Computed values

| Formula | Symmetry | Case | Theory | Remark | Smallest-magnitude principal value of the ⁶⁹Ga hyperfine tensor [MHz] | ⁶⁹Ga A-tensor eigenvalue of intermediate magnitude [MHz] | Principal value of A(⁶⁹Ga) with the greatest magnitude [MHz] |
|---|---|---|---|---|---|---|---|
| beta-gallium sesquioxide | C2/m | Mn_Ga defect, charge +1, spin 3/2, on the Ga site with 6 O at a mean 2.00 Å, about Cs symmetry, nucleus: Ga with 6 O at 1.92 to 2.13 Å, 3.06 Å from the atom with the most spin, mean of 2 alike | hybrid DFT (HSE06) | the isotropic part lacks core polarization | 16.5 | 16.8 | 20.2 |